Calculated properties

We ran r²SCAN+rVV10 on RbLuGeS<sub>3</sub> [P2<sub>1</sub>/m, no. 11] and found that its energy separation between the two highest valence bands is 0.74 eV.
We ran r²SCAN+rVV10 on Ba5Ga4Se10 [Fmm2] and found that its energy separation between the two highest valence bands is 0.05 eV.
When VO(PO4) [P42/mbc] is calculated with r2SCAN meta-GGA, the energy separation between the two highest valence bands is 0.00 eV.
When Fr2TlYBr6 [Fm-3m] is calculated with r²SCAN+rVV10, the energy separation between the two highest valence bands is 0.87 eV.
We ran r²SCAN+rVV10 on Ba<sub>2</sub>SrAl<sub>2</sub>As<sub>4</sub> (barium strontium aluminum arsenide) [C2/m, no. 12] and found that its energy separation between the two highest valence bands is 0.29 eV.
When cuspidine-type Nd<sub>4</sub>Ga<sub>2</sub>O<sub>9</sub> is calculated with r2SCAN meta-GGA, the energy separation between the two highest valence bands is 0.00 eV.
We ran r2SCAN meta-GGA on ZnAu<sub>2</sub>O<sub>4</sub> (zinc gold oxide) [I4<sub>1</sub>/amd, no. 141] and found that its energy separation between the two highest valence bands is 0.10 eV.
We ran r²SCAN+rVV10 on Cs<sub>3</sub>TlCl<sub>6</sub> (cesium thallium chloride) [P2<sub>1</sub>/c, no. 14] and found that its energy separation between the two highest valence bands is 0.00 eV.
When Mg2GeO4 [Fd-3m] is calculated with r2SCAN meta-GGA, the energy separation between the two highest valence bands is 0.00 eV.
We ran r²SCAN+rVV10 on AcBr2F [R3m] and found that its energy separation between the two highest valence bands is 0.25 eV.
When SrZnOS [Pca2<sub>1</sub>, no. 29] is calculated with r2SCAN meta-GGA, the energy separation between the two highest valence bands is 0.00 eV.
When InGa<sub>4</sub>Sb<sub>5</sub> (indium gallium antimonide) [R3m, no. 160] is calculated with r²SCAN+rVV10, the energy separation between the two highest valence bands is 0.00 eV.
We ran r²SCAN+rVV10 on ZnScInSe3 [P21/m] and found that its energy separation between the two highest valence bands is 0.51 eV.
We ran r2SCAN meta-GGA on Na<sub>2</sub>MgGeS<sub>4</sub> [I-4, no. 82] and found that its energy separation between the two highest valence bands is 0.07 eV.
When ZnAlSbTe [R3m, no. 160] is calculated with r²SCAN+rVV10, the energy separation between the two highest valence bands is 0.00 eV.
When GeSe<sub>2</sub> [Ibam, no. 72] is calculated with r²SCAN+rVV10, the energy separation between the two highest valence bands is 0.16 eV.